[r²SCAN] hexagonal intermetallic SrAuGa [P-6m2]: formation energy = -0.7 eV/atom
[r2SCAN+rVV10] C4H6FKN2O6S [P-1]: formation energy = -1.0 eV/atom
[r²SCAN] tetragonal intermetallic Mg3HfPd12 [P4/mmm]: formation energy = -0.6 eV/atom
[r2SCAN+rVV10] monoclinic tin(IV) sulfate [C2/m]: formation energy = -1.4 eV/atom; vs measured: Sn(SO4)2 (phase not stated): formation enthalpy = -393.4 kcal/mol (single crystal, 298 K)
[r²SCAN] Zr3Cu [Cmcm]: formation energy = -0.1 eV/atom
[r2SCAN+rVV10] monoclinic sodium strontium uranium sulfide Na3Sr2US6 [C2/m]: formation energy = -1.9 eV/atom
[r2SCAN+U] trigonal thallium neptunium chloride TlNpCl6 [P-31c]: formation energy = -1.6 eV/atom
[r²SCAN] tetragonal palladium indium antimonide Pd14InSb [P4/mmm]: formation energy = -0.2 eV/atom
[r²SCAN] tetragonal intermetallic Zr5Au4In [P4/mmm]: formation energy = -0.5 eV/atom
[r²SCAN] Ti4NbNi [P4/mmm]: formation energy = -0.1 eV/atom
[r2SCAN+rVV10] triclinic LiAl(IO3)4 [P-1]: formation energy = -1.0 eV/atom
[r2SCAN+rVV10] monoclinic strontium lead iodide Sr2PbI6 [C2/m]: formation energy = -1.5 eV/atom
[r²SCAN] monoclinic potassium barium neptunium oxide K2Ba2NpO6 [C2/m]: formation energy = -2.7 eV/atom
[r²SCAN] rhombohedral La2Pd6BAs [R-3m]: formation energy = -0.8 eV/atom
[r²SCAN] monoclinic scandium hafnium titanium nitride Sc3HfTi2N6 [C2/m]: formation energy = -2.1 eV/atom
[r2SCAN+rVV10] Sn4TeSe3 [Pm]: formation energy = -0.4 eV/atom